First-principles data

- Ba3SrMg8 in P3m1, neutral Sr-on-Ba antisite (next to 3 Ba, 12 Mg and 1 Sr), 36-atom cell: r²SCAN mean density of states in a window of roughly ±0.4 eV centred on E$_{F}$ 0.744 states/eV per atom